When orthorhombic CsLiLa2O4 (cesium lithium lanthanum oxide) in Cmcm is calculated with r²SCAN, the first-neighbor distance r(Li–O) is 1.97 Å, the first-neighbor distance r(La–O) is 2.35 Å and the first-neighbor distance r(Cs–O) is 3.24 Å.
When YMo2SbO9 in C2/c is calculated with r²SCAN, the Y 4d orbital occupancy per atom is 1.0, the normalized first moment of the occupied Y 4d projected density of states about the VBM is -3.41 eV, the Mo 4d orbital occupancy per atom is 3.4, the normalized first moment of the occupied Mo 4d projected density of states about the VBM is -4.27 eV, the Sb 5s orbital occupancy per atom is 1.5 and the normalized first moment of the occupied Sb 5s projected density of states about the VBM is -5.59 eV.
We ran r²SCAN+rVV10 on tetragonal C14H4N2O8Zn2 in P42/mnm and found that its energy separation between the two highest valence bands is 0.00 eV.
We ran r²SCAN on GdIrBN in P4/nmm and found that its first-neighbor distance r(B–N) is 1.50 Å, its first-neighbor distance r(Ir–B) is 2.20 Å and its first-neighbor distance r(Gd–N) is 2.32 Å.